Q: What does r²SCAN+U give for TiGeMoO6 in Pna21?
A: The net magnetic moment is 0.00 μB/atom.

Task: estimate the r²SCAN+U result for CuCoScF7 in Cmc21.
Answer: net magnetic moment 0.00 μB/atom

Task: estimate the r²SCAN+U result for Cr2SiO4 in Fddd.
Answer: net magnetic moment 0.00 μB/atom

Task: estimate the DFT-r2SCAN result for Zr3BN5 in P21/c.
Answer: net magnetic moment 0.00 μB/atom

Q: What does DFT-r2SCAN give for Li2Ba2B15 in P4/mmm?
A: The net magnetic moment is 0.00 μB/atom.

Q: What does DFT-r2SCAN give for Ca2VMoN4 in P63/mmc (remark: the magnetic order is undecided)?
A: The net magnetic moment is 0.13 μB/atom.

Q: What does DFT-r2SCAN give for Ta24Os5Au3 in P4/mmm?
A: The net magnetic moment is 0.00 μB/atom.

Task: estimate the DFT-r2SCAN result for Ca3Fe2Pd2As4 in C2/m.
Answer: net magnetic moment 0.00 μB/atom

Task: estimate the DFT-r2SCAN result for Zr2Co3RhIn2 in Pn-3m.
Answer: net magnetic moment 0.00 μB/atom

Task: estimate the r²SCAN+U result for K4Fe3BO8 in Cc.
Answer: net magnetic moment 0.00 μB/atom

Task: estimate the DFT-r2SCAN result for Mg2Be2ON2 in R-3m.
Answer: net magnetic moment 0.00 μB/atom

Q: What does DFT-r2SCAN give for Sc2Ag in I4/mmm (remark: the magnetic order is undecided)?
A: The net magnetic moment is 0.56 μB/atom.

Task: estimate the DFT-r2SCAN result for Li2Ti2VN5 in P-3m1.
Answer: net magnetic moment 0.00 μB/atom

Q: What does DFT-r2SCAN give for CaMoFe in Pmmn (remark: the magnetic order is undecided)?
A: The net magnetic moment is 0.00 μB/atom.

Task: estimate the DFT-PBEsol result for Co2Pd3CuZn6 in P-3m1.
Answer: net magnetic moment 0.00 μB/atom

Task: estimate the DFT-r2SCAN result for Mn3Cu2 in I4/mmm.
Answer: net magnetic moment 0.00 μB/atom

Task: estimate the r²SCAN+rVV10 result for VSbP in Cm.
Answer: net magnetic moment 0.00 μB/atom

Task: estimate the HSE06+D3 result for Mn2Te2Se in C2/m (remark: the magnetic order is undecided).
Answer: net magnetic moment 0.06 μB/atom

Q: What does DFT-r2SCAN give for Y2TiAl in P1 (remark: the magnetic order is undecided)?
A: The net magnetic moment is 0.01 μB/atom.

Task: estimate the r²SCAN+rVV10 result for Co2Sc2Se5 in R-3m.
Answer: net magnetic moment 0.00 μB/atom

Q: What does r²SCAN+rVV10 give for YAlAs2 in I41/amd?
A: The net magnetic moment is 0.00 μB/atom.

Q: What does DFT-r2SCAN give for Mg3Au2Al5 in P-1?
A: The net magnetic moment is 0.00 μB/atom.

In experiments on LaCoO3 (phase not stated), the saturation moment per atom is 0.12 μB (10 K, tensile-strained epitaxial film on LSAT(110), magnetization curve).
Task: estimate the r²SCANh result for LaCoO3 in P-1.
Answer: net magnetic moment 0.40 μB/atom

Task: estimate the r²SCAN+rVV10 result for chalcopyrite ZnSnAs2 in I-42d.
Answer: net magnetic moment 0.00 μB/atom

Task: estimate the DFT-r2SCAN result for LaRhB in C2/m.
Answer: net magnetic moment 0.00 μB/atom

Q: What does r²SCAN+rVV10 give for RuWO5 in P-1?
A: The net magnetic moment is 0.00 μB/atom.

Q: What does r²SCAN+U give for KBaLaTi2ReO9 in Cm (remark: the magnetic order is undecided)?
A: The net magnetic moment is 0.00 μB/atom.

Task: estimate the DFT-r2SCAN result for Nb2Se3 in P6322.
Answer: net magnetic moment 0.00 μB/atom

Task: estimate the r²SCAN+rVV10 result for CaLa2ZrSe6 in Pnnm.
Answer: net magnetic moment 0.00 μB/atom

Q: What does DFT-HSE06 give for La2Tc3O9 in C2/c?
A: The net magnetic moment is 0.00 μB/atom.

Task: estimate the DFT-r2SCAN result for Cu8Mg3O16 in P-4 (remark: the magnetic order is undecided).
Answer: net magnetic moment 0.07 μB/atom

Q: What does r²SCAN+rVV10 give for HoMnPS in Pnma (remark: 4f moments left out)?
A: The net magnetic moment is 0.00 μB/atom.